First-principles data

According to r2SCAN, tetragonal MnNbRuTi (space group No. 99) has a CIELAB lightness L* of 82, a CIELAB a* of -2, a CIE b* of 1 and a chroma (C*_ab) of 2.

At the r2SCAN level, tetragonal Mn12Nd (space group No. 119) shows a CIELAB lightness L* of 74, a CIELAB a* of 2, a CIE b* of 1 and a chroma (C*_ab) of 2.

At the r2SCAN level, tetragonal NiSc2Si2 (space group No. 127) shows a CIELAB lightness L* of 76, a CIELAB a* of 0.00, a CIE b* of 2 and a chroma (C*_ab) of 2.

According to r2SCAN, orthorhombic As2RhSr (space group No. 63) has a CIELAB lightness L* of 72, a CIELAB a* of 0.00, a CIE b* of 3 and a chroma (C*_ab) of 3.

According to r2SCAN, Sc5Au2Si2 (space group Cmce) has a CIELAB lightness L* of 75, a CIELAB a* of 0.00, a CIE b* of 5 and a chroma (C*_ab) of 5.

At the r2SCAN level, TiTaMoRu (space group F-43m) shows a CIELAB lightness L* of 82, a CIELAB a* of 2, a CIE b* of 3 and a chroma (C*_ab) of 4.

At the r2SCAN level, Y2PtAg (space group Fm-3m) shows a CIELAB lightness L* of 65, a CIELAB a* of 15, a CIE b* of 12 and a chroma (C*_ab) of 20.

At the r2SCAN level, tetragonal NiZn2 (space group No. 123) shows a CIELAB lightness L* of 79, a CIELAB a* of -1, a CIE b* of 15 and a chroma (C*_ab) of 15.